hybrid DFT (HSE06) run on AlGaAsP [I212121] finished: calculated minimum vertical gap between the valence and conduction bands = 2.21 eV
r2SCAN+rVV10 run on Mg4CdS5 [R3m] finished: bulk modulus B0 = 61 GPa
r2SCAN+rVV10 run on Ag2CeK2S4 [C2/m] finished: volumetric mass density = 4.32 g/cm^3, energy relative to competing phases = -16 meV per atom, cohesive energy of the solid = 4.06 eV atom⁻¹
DFT (r2SCAN) run on Ni6GaAs [Fm-3m] finished: bulk modulus B0 = 206 GPa
DFT (PBEsol) run on TaHoC2 [R-3m], wavelength: 633, thickness: 10 finished: average C_abs/V of a small sphere in water (λ = 400–700 nm) = 17.1 μm² per μm³, average C_abs/V of a small sphere in water (λ = 700–1350 nm) = 5.82 μm² per μm³, ⟨ε2^inter⟩ (λ = 800–2500 nm) = 30.4
DFT (r2SCAN) run on ErZnAsO [P4/nmm] finished: ε∞ (r2SCAN) = 8.91
DD-RSH-CAM run on delta-AlK3F6 finished: calculated band gap = 13.53 eV
r2SCAN, with independent particles run on HgZr2 [I4/mmm] finished: thin-film extinction coefficient (k) at λ = 193 nm = 2.11, Re(ñ) of the film at 193 nm = 1.11, thickness for OD 3 at 193 nm = 53 nm
hybrid DFT (HSE06) run on In2GaP3 [I-4m2] finished: calculated minimum vertical gap between the valence and conduction bands = 1.59 eV
DD-r2SCANH with spin-orbit coupling run on Ag4SeO4Te [P213] finished: calculated band gap = 1.60 eV
r2SCANh run on W2LaLiO8 [P-1] finished: atomic volume = 13.3 Å3/atom
r2SCAN+rVV10 run on Zn2TaN3 [Cmc21], (100) surface finished: surface energy σ = 1.34 J/m^2